Calculated properties

formula  system  theory  remark  result
hydroxylated anatase TiO2(001), with 4.7 terminal OH per nm²  C atom (in C4H12N2Ti; bonded to 3 H and N; one of 4 alike) of the adsorbed product of the step O-H* + O-Ti(NMe2)3* → (O)2Ti(NMe2)2* + HNMe2 (earlier: Ti(NMe2)4 binds at O-H and loses NMe2 as HNMe2), coverage 0.78 per nm²  HSE06 ΔSCF on r²SCAN+rVV10 geometries  its lab check passed, but had no case like this; the real surface's full reconstruction is left out; the product may have lower forms  BE(C 1s) relative to E_vac of the surface prior to adsorption (single-line experimental calibration) 291.03 eV
gaseous tris(trimethylsilyl)antimony (Sb(SiMe3)3)  C atom (bonded to 3 H and Si; one of 9 alike), isolated molecule  r²SCAN ΔSCF on r²SCAN+rVV10 geometries  its lab check passed, but lacked some of these elements  C 1s binding energy (referenced to the vacuum level, calibrated to one measured line) 289.54 eV; C 1s BE shift from C with 4 bonded H neighbors in CH4 vapor -1.30 eV; initial-state component of the C 1s binding energy shift with respect to C coordinated by 4 H atoms in gaseous CH4 -0.04 eV; final-state relaxation contribution to the C 1s chemical shift from carbon bonded to 4 hydrogen atoms in the free CH4 molecule -1.26 eV
low-cristobalite SiO2 (101) facet terminated by single silanols at 4.9/nm²  C atom (in C2F4; bonded to 2 F and C, and to Si of the surface) of reacted C2F4 (turned into C2HF4O (with OH from the slab, on Si)), coverage 0.61 per nm²  PBEsol ΔSCF on r²SCAN+rVV10 geometries  its lab check passed, but had no case like this; other products may be lower  BE(C 1s) relative to E_vac of the surface prior to adsorption (single-line experimental calibration) 294.73 eV
Si(100)-(2×1) with the dangling bond of every dimer atom saturated by one F  C atom (in C2H4O2; bonded to 2 O and C, and to Si of the surface) of reacted acetic acid (inserted into a surface Si-Si bond), coverage 0.85 per nm²  HSE06 ΔSCF on r²SCAN+rVV10 geometries  other products may be lower  BE(C 1s) relative to E_vac of the surface prior to adsorption (single-line experimental calibration) 293.60 eV
bare Si0.5Ge0.5(100) in the p(2×2) buckled-dimer reconstruction  C atom (in C2H6Al; bonded to 3 H and Al) of reacted AlMe3 (split into C2H6Al (on Ge and Si) and CH3 (on Si)), coverage 0.82 per nm²  PBEsol ΔSCF on r²SCAN+rVV10 geometries  its lab check passed, but had no case like this; one random arrangement of the alloy; other products may be lower  BE(C 1s) relative to E_vac of the surface prior to adsorption (single-line experimental calibration) 288.74 eV
clean Al(111)  C atom (bonded to H, N and C; one of 2 alike) of intact adsorbed pyridine, coverage 0.91 per nm²  PBEsol ΔSCF on r²SCAN+rVV10 geometries  its lab check passed, but had no case like this  BE(C 1s) relative to the Fermi edge with single-line experimental calibration 285.36 eV
hydroxylated α-Al2O3(0001) surface with 15.3 bridging OH groups per nm²  C atom (in C12H30HfN3; bonded to 2 H, N and C; one of 6 alike) of the adsorbed product of the step O-H* + Hf(NEt2)4 → O-Hf(NEt2)3* + HNEt2, coverage 0.73 per nm²  HSE06 ΔSCF on r²SCAN+rVV10 geometries  its lab check passed, but had no case like this; the product may have lower forms  BE(C 1s) relative to E_vac of the surface prior to adsorption (single-line experimental calibration) 289.19 eV
clean Co(0001)  C atom (bonded to H, C and N, and to Co of the surface; one of 2 alike) of intact adsorbed pyrrole, coverage 1.19 per nm²  PBEsol ΔSCF on r²SCAN+rVV10 geometries  its lab check passed, but had no case like this  BE(C 1s) relative to the Fermi edge with single-line experimental calibration 285.42 eV
clean Ru(0001)  C atom (bonded to 2 H, C and S) of intact adsorbed BuSH, coverage 0.99 per nm²  RPBE ΔSCF on r²SCAN+rVV10 geometries  its lab check passed, but had no case like this; at best metastable, as a reacted form is lower  BE(C 1s) relative to the Fermi edge with single-line experimental calibration 284.91 eV
bare RuAl(110)  C atom (in C2H6FSi; bonded to 3 H and Si; one of 2 alike) of reacted SiMe3F (split into C2H6FSi (on Ru) and CH3 (on Ru)), coverage 1.00 per nm²  r²SCAN ΔSCF on r²SCAN+rVV10 geometries  its lab check passed, but had no case like this; other products may be lower  BE(C 1s) relative to the Fermi edge with single-line experimental calibration 283.66 eV
clean W(110)  C atom (in C5O5W; bonded to O and W; one of 3 alike) of reacted W(CO)6 (split into C5O5W (on W) and CO (on W)), coverage 0.88 per nm²  PBEsol ΔSCF on r²SCAN+rVV10 geometries  its lab check passed, but had no case like this; other products may be lower  BE(C 1s) relative to the Fermi edge with single-line experimental calibration 285.98 eV
clean Mo(110)  C atom (bonded to 2 F and C, and to Mo of the surface) of intact adsorbed hexafluorobutadiene, coverage 0.89 per nm²  RPBE ΔSCF on r²SCAN+rVV10 geometries  its lab check passed, but had no case like this; at best metastable, as a reacted form is lower  BE(C 1s) relative to the Fermi edge with single-line experimental calibration 287.45 eV
fluorinated (-111) facet of m-HfO2 (θ_F = 18.3 nm⁻²)  C atom (bonded to H and 2 C) of intact adsorbed hexafluoroacetylacetone (enol), coverage 0.76 per nm²  PBEsol ΔSCF on r²SCAN+rVV10 geometries  its lab check passed, but had no case like this; the surface is metastable, as it has a lower form; a bond of the surface opens  BE(C 1s) relative to E_vac of the surface prior to adsorption (single-line experimental calibration) 291.72 eV
clean NiSi(010) slab (Miller indices referred to the Pnma cell with b shortest)  C atom (in C4H10AlO; bonded to 3 H and C; one of 2 alike) of reacted AlMe2(OiPr) (split into C4H10AlO (on Ni and Si) and CH3 (on Si)), coverage 0.44 per nm²  PBEsol ΔSCF on r²SCAN+rVV10 geometries  its lab check passed, but had no case like this; the thin slab distorts; the surface is metastable, as it has a lower form; other products may be lower  BE(C 1s) relative to the Fermi edge with single-line experimental calibration 284.93 eV
gaseous 1-isopropylcyclopentadiene (iPrCpH)  C atom (bonded to 2 H and 2 C), isolated molecule  r²SCAN ΔSCF on r²SCAN+rVV10 geometries  -  C 1s binding energy (referenced to the vacuum level, calibrated to one measured line) 290.61 eV; C 1s BE shift from C with 4 bonded H neighbors in CH4 vapor -0.23 eV; initial-state component of the C 1s binding energy shift with respect to C coordinated by 4 H atoms in gaseous CH4 0.67 eV; final-state relaxation contribution to the C 1s chemical shift from carbon bonded to 4 hydrogen atoms in the free CH4 molecule -0.90 eV
gaseous hexafluoroacetylacetone (enol) (Hhfac)  C atom (bonded to O and 2 C; C-O 1.23 Å, C-C 1.43 to 1.54 Å), isolated molecule  HSE06 ΔSCF on r²SCAN+rVV10 geometries  -  C 1s binding energy (referenced to the vacuum level, calibrated to one measured line) 294.73 eV; C 1s BE shift from C with 4 bonded H neighbors in CH4 vapor 3.89 eV
gaseous tris(acetylacetonato)gallium (Ga(acac)3)  C atom (bonded to 3 H and C; one of 6 alike), isolated molecule  r²SCAN ΔSCF on r²SCAN+rVV10 geometries  its lab check passed, but lacked some of these elements  C 1s binding energy (referenced to the vacuum level, calibrated to one measured line) 290.43 eV; C 1s BE shift from C with 4 bonded H neighbors in CH4 vapor -0.41 eV; initial-state component of the C 1s binding energy shift with respect to C coordinated by 4 H atoms in gaseous CH4 0.42 eV; final-state relaxation contribution to the C 1s chemical shift from carbon bonded to 4 hydrogen atoms in the free CH4 molecule -0.83 eV
gaseous (tert-butylimido)tris(ethylmethylamido)tantalum (Ta(NtBu)(NEtMe)3)  C atom (bonded to 3 H and C; C-C 1.52 Å; one of 3 alike), isolated molecule  r²SCAN ΔSCF on r²SCAN+rVV10 geometries  its lab check passed, but lacked some of these elements  C 1s binding energy (referenced to the vacuum level, calibrated to one measured line) 290.07 eV; C 1s BE shift from C with 4 bonded H neighbors in CH4 vapor -0.78 eV; initial-state component of the C 1s binding energy shift with respect to C coordinated by 4 H atoms in gaseous CH4 0.14 eV; final-state relaxation contribution to the C 1s chemical shift from carbon bonded to 4 hydrogen atoms in the free CH4 molecule -0.92 eV
clean Cu(111)  C atom (in C2H5S; bonded to 2 H, C and S) of the adsorbed product of the step EtSH → SEt* + H* (EtSH dissociates at a bond to H), coverage 1.14 per nm²  r²SCAN ΔSCF on r²SCAN+rVV10 geometries  its lab check passed, but had no case like this; the product may have lower forms  BE(C 1s) relative to the Fermi edge with single-line experimental calibration 284.60 eV
bare diamond(100), with symmetric dimers (2×1)  surface C atom (bonded to 4 C; 1.5 Å below the surface's top heavy atom; one of 8 alike)  HSE06 ΔSCF on r²SCAN+rVV10 geometries  -  C 1s binding energy (referenced to the vacuum level, calibrated to one measured line) 291.31 eV
gaseous (3-aminopropyl)triethoxysilane (APTES)  C atom (bonded to 2 H, O and C; one of 3 alike), isolated molecule  RPBE ΔSCF on r²SCAN+rVV10 geometries  -  C 1s binding energy (referenced to the vacuum level, calibrated to one measured line) 291.73 eV; C 1s BE shift from C with 4 bonded H neighbors in CH4 vapor 0.89 eV
clean GaN(10-10)  C atom (bonded to 3 H and C) of intact adsorbed acetic acid, coverage 1.01 per nm²  r²SCAN ΔSCF on r²SCAN+rVV10 geometries  its lab check passed, but had no case like this; at best metastable, as a reacted form is lower  BE(C 1s) relative to E_vac of the surface prior to adsorption (single-line experimental calibration) 288.92 eV
clean TiN(100)  C atom (bonded to 3 H and N; one of 3 alike) of intact adsorbed NMe3, coverage 0.86 per nm²  RPBE ΔSCF on r²SCAN+rVV10 geometries  its lab check passed, but had no case like this; the hole is probably overscreened in this small cell  BE(C 1s) relative to the Fermi edge with single-line experimental calibration 286.96 eV
gaseous thiophene  C atom (bonded to H and 2 C; one of 2 alike), isolated molecule  RPBE ΔSCF on r²SCAN+rVV10 geometries  -  C 1s binding energy (referenced to the vacuum level, calibrated to one measured line) 290.35 eV; C 1s BE shift from C with 4 bonded H neighbors in CH4 vapor -0.49 eV